First-principles data

We ran r²SCAN on Sr replacing La complexed with Si replacing La (Sr_La–Si_La) in hexagonal lanthanum oxide and found that its pairing energy ((Si_La–Sr_La)^0 formed from Si_La^+1 + Sr_La^-1, energy released on pairing) is 0.33 eV and its pairing energy ((Si_La–Sr_La)^-2 formed from Si_La^-1 + Sr_La^-1, energy released on pairing) is 0.00 eV.